Calculated properties

DFT (r2SCAN) gives a Si dangling bond (backed by one Ge, one O and one Si) near the interface of HfO2/SiO2 on Si0.75Ge0.25(001) strained to Si (0.6 Å into the Si0.75Ge0.25 from interface 1, the upper (001) face of Si0.75Ge0.25 against SiO2, total charge 0, reaction: Si• + HCl → Si-Cl + H) (remark: one path at one site in one model; the released atom ends up bonded, not free; an end point may not be fully relaxed; the products have a lower arrangement; not checked against measurements) a final-state energy, E_FS, with the bare neutral dangling bond and HCl in the gas phase as the energy zero of -0.14 eV.
RPBE predicts that a near-interface Si dangling bond backed by three Si, HfO2 on Si(001) (0.7 Å into the Si from interface 2, the lower (001) face of Si against HfO2, total charge 0, reaction: Si• + HCl → Si-Cl + H) (remark: one path at one site in one model; the released atom ends up bonded, not free; the products have a lower arrangement; not checked against measurements) has a final-state energy, E_FS, with the bare neutral dangling bond and HCl in the gas phase as the energy zero of -0.05 eV.